Simulation summary

| Formula | Space group | System | Theory | Remark | Result |
|---|---|---|---|---|---|
| fluorinated α-Al2O3(0001), with 10.2 F per nm² | - | ligand transfer F* + Al(CH3)3 → CH3* + AlF(CH3)2, which hands CH3 to a top Al atom (originally bonded to 2 O and 2 F), 1.37 nm² cell | RPBE//r2SCAN+rVV10 | r2SCAN+rVV10 missed its lab check on barriers; a higher saddle may lie on the way; a more strongly bound state lies off this path; the saddle may be that of another motion; the starting site has a lower form | overall barrier (largest rise from any state to a later one, desorption included) 0.11 eV |
| Pd2Al3 | P-3m1 | free-standing 1.2 nm diameter [2-1-10] nanowire, 30 atoms per repeat, as Al18Pd12, 300 K, current along the wire | PBEsol on rescaled r2SCAN geometries | not checked against measurements | ballistic conductance (Fermi level shifted by -0.2 eV) 7.70 G₀; ballistic conductance (Fermi level shifted by -0.1 eV) 6.72 G₀; ballistic conductance (Fermi level shifted by +0.1 eV) 7.72 G₀; ballistic conductance (Fermi level shifted by +0.2 eV) 7.61 G₀ |
| TaN | #189 | bismuth-on-nitrogen substitution (BiN), Δμi ≤ 0 and vacancy E_f ≥ 0 as the only bounds on the rich limits, no limits from other compounds | RPBE on r2SCAN geometries | not checked against measurements; may not be converged with the cell's size | solution energy (Ta-rich, Bi from bulk Bi) 10.12 eV; solution energy (N-rich, Bi from bulk Bi) 12.09 eV |
| C on Se's site beside C on Se's site across the layer in free-standing monolayer 2H-WSe2 | - | - | HSE06 hybrid DFT | not checked against measurements | formation energy when neutral (from graphite and solid Se) 6.38 eV |
| oxygen vacancy near the SiO2/Ge(001) interface | - | 0.5 Å into the amorphous SiO2 from interface 1, total charge 0, reaction: Si-Ge + H2 → Si-H + H-Ge | r2SCAN+rVV10 | one path at one site in one model; an end point may not be fully relaxed; may include a change elsewhere in the stack; the path dips below its start; the reactants have a lower arrangement; not checked against measurements | reaction energy (final less initial state) -0.68 eV |
| α-cristobalite SiO2(101) slab bearing 4.9 single silanols (≡Si-OH) per square nanometer of surface | - | band of the O-H stretch of weakly hydrogen-bonded OH bonded to Si (the lower in wavenumber of 2 such; 3 modes per cell) at the reacting site before the step O-H* + Hf(OMe)4 → O-Hf(OMe)3* + MeOH, slab model with a cell area of 1.6 nm² | DFT (PBEsol) | not checked against measurements; rough, from few k-points | infrared intensity (per cell, summed over both in-plane directions) 1600 km/mol |
| hexagonal GaN | - | aluminum-lithium pair (AlGa–LiGa), charge 0, spin 1, about C1 symmetry, nucleus: N with 3 Ga at 1.95 Å and 1 Li at 2.32 Å, with the most spin, mean of 2 alike | HSE06 hybrid DFT | - | net p spin on the atom (in its PAW sphere) 0.505 electrons |
| dangling bond on a Ge atom bound to three Si atoms in the vicinity of the unstrained Si0.75Ge0.25(001)–SiO2 interface | - | 0.5 Å into the Si0.75Ge0.25 from interface 2, total charge 0, reaction: Ge• + H2 → Ge-H + H | HSE06 hybrid DFT | one path at one site in one model; this method missed its lab check | reaction energy from separated reactants to separated products 1.25 eV |
| ordered Ga0.875Al0.125As | #216 | silver-on-aluminum substitution (AgAl), ordered phase of the alloy | HSE06 hybrid DFT | a further charge may be stable | highest stable charge 0.00 e; lowest stable charge -2 e |
| amorphous InGaZnO_x (In/Ga/Zn molar ratio 2/3/1) | - | In atom (bonded to 6 O; 2.41 Å from the defect) at an O vacancy holding one H (charge -1; as H on metal; the missing O was bonded to 3 In and 1 Ga; nearest metals Ga at 2.0 Å, In at 2.3 Å, In at 2.3 Å, In at 2.4 Å and Ga at 2.8 Å) | LAK on r2SCAN geometries | such values missed their lab check, which had only other elements; a learned potential made the glass; it may ionize in a larger cell; metals trap two of the electrons, and in HSE06 such forms are almost never as stable as charge +1; includes a lasting rearrangement of the glass | quadrupole coupling C_Q of ¹¹⁵In 258 MHz |
| non-crystalline LaAlO3 | - | one N2 molecule, at one cell's bottleneck, in a ring of 2 Al, 2 La and 4 O atoms, centred 1.66 Å from the nearest atom of the undisturbed glass, closest contact N to O 2.46 Å | rev-vdW-DF2 on r2SCAN+rVV10 geometries | not checked against measurements; a learned potential made the glass; bonds of the glass change; a lower path may be missing | barrier to permeation (highest point of the easiest path through the glass, relative to the free gas) 3.24 eV; barrier to diffusion (highest point of the easiest path through the glass, relative to the lowest site) 2.04 eV |
| aqueous-phase ligand exchange [Cu(C5H7O2)(H2O)] + C5H7O2⁻ ⇌ [Cu(C5H7O2)2]⁻ + H2O | - | ligand, in any protonation state: acetylacetonate | PBE0-D3(BJ)/SMD//B3LYP-D4 with no outer waters | the same calculation in ωB97M-V/SMD missed its lab check; the method's mean absolute error on like measurements is 10.0 log units | log10 of the binding constant at 25 °C 6.0 |
| F-covered monoclinic HfO2(-111), 18.3 F atoms/nm² | - | top Hf atom (originally bonded to 6 F; already out on the surface, 6.3 Å from its lattice site) carrying 3 dmae (the surface has 3 F fewer; dmae = 2-dimethylaminoethoxide), on a reconstructed surface, cell area 1.31 nm² | r2SCAN+rVV10 | crowded by its periodic images; the surface has many rebuilt forms, and lower ones may exist; the surface is metastable, as it has a lower form | Bader charge of the Hf atom 2.70 e; total Bader charge of the ligands -1.64 e; outward displacement of the Hf atom 0.02 Å; length of the Hf atom's shortest bond to the surface 2.11 Å; number of the Hf atom's remaining bonds to the surface 2 |
| amorphous GaZnO_x (Ga/Zn = 1/1) | - | Ga atom (bonded to 4 O; 1.98 Å from the defect) at an O vacancy (charge 0; the missing O was bonded to 2 Ga and 1 Zn; nearest metals Ga at 1.4 Å, Zn at 1.8 Å, Ga at 2.0 Å, Zn at 3.1 Å and Zn at 3.2 Å) | LAK on r2SCAN geometries | such values missed their lab check; a learned potential made the glass | quadrupole coupling C_Q of ⁷¹Ga 29.5 MHz |
| solid Sn(C8H16NS2)2(C6H5)2 (C8H16NS2 has SMILES CCCCCCN(C)C(=S)[S-], C6H5 has SMILES [c-]1ccccc1) | - | molecular crystal, SG C2/c, 6 f.u./primitive cell | r2SCAN+rVV10//rev-vdW-DF2 | the same calculation in rev-vdW-DF2 missed its lab check on differences between like compounds | static sublimation energy (no vibrations) 234.0 kJ/mol; sublimation enthalpy at 298 K (estimated as the static energy minus 2RT) 229.0 kJ/mol |
| gaseous NbO(OH)(OiPr)2 | - | name: hydroxodiisopropoxooxoniobium | binary-encounter-Bethe (BEB) theory on G0W0 levels//ωB97X-D3(BJ) | not checked against measurements | total electron-impact ionization cross section at 100 eV 28.6 Å²; total electron-impact ionization cross section at 200 eV 23.4 Å²; total electron-impact ionization cross section at 500 eV 14.0 Å²; total electron-impact ionization cross section at 1000 eV 8.59 Å² |
| non-crystalline SnO2 | - | reaction Sn-O + HBr → Sn-Br + H-O of one molecule with one Sn-O bond, one site picked for a low-lying product, d(Sn–O) = 1.98 Å, ∠Sn–O–Sn = 125°, attacked Sn bound to 6 O, leaving O to 2 Sn | PBE0-D3(BJ) on r2SCAN+rVV10 geometries | a learned potential made the glass | computed gap of the cell at Γ (before the molecule comes) 2.87 eV |
| rock-salt MgO | - | phosphorus interstitial defect (P_i), 1E20 defects/cc, defect charge -1, free-carrier scattering off | HSE06 (partly with r2SCAN force constants) + T-matrix and Boltzmann transport | the same calculation in r2SCAN missed its lab check on dopants that give free carriers; the defect's scattering is probably a little low | lattice thermal conductivity at 300 K (with only the defect's force-constant change, as if it had no mass) 31.4 W/(m K) |
| reactant complex of the gas-phase abstraction Si(CH3)3(N(CH3)2) + Br → Si(CH2)(CH3)2(N(CH3)2) + HBr | - | spin multiplicity 2 | r2SCAN-D4//ωB97X-D3(BJ) | not checked against measurements | enthalpy at 298 K relative to the separated reactants -92.5 kJ/mol |
| adsorbed O3 on clean GaSb(110) | - | coverage 0.63 per nm², reacted: split into 3 × O (on Ga and Sb), 2 O-O bonds opened | r2SCAN+rVV10 | this method missed its lab check; other products may be lower | reactive adsorption energy from the gas (negative if exothermic) -7.92 eV |
| surface-hydroxylated m-HfO2(-111) (2.3 OH_t and 2.3 OH_br per nm²) | - | O atom (in C3H8AlO2; bonded to C and Al, and to Hf of the surface) of the adsorbed product of the step O-AlMe(OiPr)* + H2O → O-Al(OH)(OiPr)* + CH4 (earlier: AlMe2(OiPr) monomer binds at O-H and loses Me as CH4), adsorbed at an areal density of 0.76/nm² | r2SCAN on r2SCAN+rVV10 geometries | the product may have lower forms | Bader charge of O (ground state) -1.36 e; Bader charge of O (with the core hole, counting its charge) -0.79 e; adsorbate's gain of Bader electrons with the core hole (which overstates the charge transfer) 0.18 |
| RhAl | #221 | lithium-on-aluminum substitution (LiAl), Δμi ≤ 0 and vacancy E_f ≥ 0 as the only bounds on the rich limits, no limits from other compounds | RPBE on r2SCAN geometries | not checked against measurements; may not be converged with the cell's size | solution energy (Rh-rich, Li from bulk Li) -1.48 eV; solution energy (Al-rich, Li from bulk Li) 0.11 eV |
| interface model of monoclinic HfO2(001) on a-SiO2 | - | O vacancy (charge 0; 3.4 Å into the amorphous SiO2 from the interface; nearest its centre are Si at 1.3 Å, Si at 1.4 Å and O at 2.5 Å) in a stack | PBEsol on HSE06 geometries | atoms' shifts narrowly missed their lab check; one small model of the interface | initial-state Si 2p binding-energy shift caused by the defect (one atom 1.3 Å from the defect's centre) 0.00 eV; initial-state Si 2p binding-energy shift caused by the defect (one atom 1.4 Å from the defect's centre) -0.05 eV; initial-state O 1s binding-energy shift caused by the defect (mean over 4 atoms 2.5 Å from the defect's centre, the lower in value of 2 sorts there) 0.02 eV; initial-state O 1s binding-energy shift caused by the defect (one atom 2.5 Å from the defect's centre, the higher in value of 2 sorts there) 0.06 eV; initial-state O 1s binding-energy shift caused by the defect (one atom 2.6 Å from the defect's centre) -0.02 eV; initial-state O 1s binding-energy shift caused by the defect (one atom 3.3 Å from the defect's centre) -0.09 eV |
| Si(100)-(2×1) slab fully Cl-capped at the dimers, one Cl per dimer atom | - | etch step (*Ge)(*Si)(*SiCl)SiCl + Cl(g) → (*Si)(*SiCl)SiCl2 + *Ge• (Cl• breaking the Si-Ge back bond, from the Si side; Ge in place of one of the site's Si neighbours), in-plane supercell area: 1.18 nm2 | r2SCAN+rVV10 | this method missed its lab check on barriers; its electronic state is in doubt; other bonds change too; semilocal DFT tends to lower or remove radicals' barriers; the etchant has already bound at the start; the path was followed in a higher electronic state; the saddle may be that of another motion | activation barrier (from an intermediate) 0.40 eV; overall barrier (largest rise from any state to a later one) 0.40 eV |